{"compound": "B4AsN3", "space_group": "#215", "method": "MACE-MPA-0+D3(BJ) (machine-learned potential)", "mixing enthalpy with respect to F-43m BN and F-43m BAs [meV/atom]": 768.7}